| compound | space group | case | theory | remark | result |
|---|---|---|---|---|---|
| trigonal Ag3In6Ni | P3m1, No. 156 | - | r2SCAN | - | lattice constant a 4.692 Å; lattice constant c 11.20 Å |
| trigonal CdCl6IrRb | P312, No. 149 | - | r2SCAN | doubtful | hole mass (harmonic mean over directions) 2.985 m_e |
| tetragonal Ni4Ta3 | I4/mmm, No. 139 | (100) facet, 6.3 Å film | HSE06 | - | calculated band gap 0.00 eV |
| 3R-AgInO2 | - | W_Ag center, 1 in 7 | AM05 | doubtful: the moment doesn't fit the electron count, so bands are partly filled on this k-mesh | net spin moment of the cell 1.591 μB; largest spin moment on one atom 1.132 μB |
| MgO6Sc2Sn | - | (10-10)-oriented film, about 9 Å thick (on the ordered crystal's own axes), with Ga for the outermost Sc | r2SCAN | - | electron affinity 4.81 eV |
| orthorhombic GaNZr3 | Cmcm, No. 63 | (110) facet, 9.7 Å film | HSE06 | - | work function 3.24 eV |
| HfNiAl | P-62m | (10-10) surface, 17.7 Å film | v2-sregTM | - | work function 4.02 eV |
| CoNi3 | P4/mmm | (110) surface, 5.2 Å film | optPBE-vdW | doubtful: it includes the strain energy of another functional's geometry | surface energy 2.41 J/m2 |
| orthorhombic HfS3SeSn | Imm2, No. 44 | (110) facet, 5.2 Å film | LDA | - | electron affinity 4.92 eV |
| cubic FeV3 | Pm-3n, No. 223 | Zn_Fe center, 1 in 8 | PET-OMat-S (machine-learned potential) | - | substitution energy 0.69 eV |
| monoclinic Co2FeNi2Pt5 | P2/m, No. 10 | (110) facet, 4.6 Å film | HSE06 | - | density of states within about 0.2 eV of the Fermi level 0.269 states/eV per atom; spin polarisation near the Fermi level -27.61 %; largest spin moment on one atom 3.669 μB |
| hexagonal Al3Rh | P63/mmc, No. 194 | (0001) facet, 11.6 Å film | PET-MAD-S 1.6 (machine-learned potential) | - | surface energy 1.62 J/m2 |
| monoclinic In2Ni4Sb2Ti3Zr | C2, No. 5 | - | HSE06 | - | calculated band gap 0.58 eV |
| CaMg2AsSb | P3m1 | (11-20) surface, 6.7 Å film | r2SCAN | - | calculated smallest direct gap 1.331 eV |
| orthorhombic AlTa6W5 | Immm, No. 71 | (001) facet, 20.5 Å film | r2SCAN+rVV10 | - | density of states within about 0.2 eV of the Fermi level 0.660 states/eV per atom |
| monoclinic SeTe3TiZr | Pm, No. 6 | In_Ti center, 1 in 4 | HSEsol | doubtful: the average over energy may be far from the value at the Fermi level itself, and can even change the other way | density of states within about 0.4 eV of the Fermi level 0.193 states/eV per atom |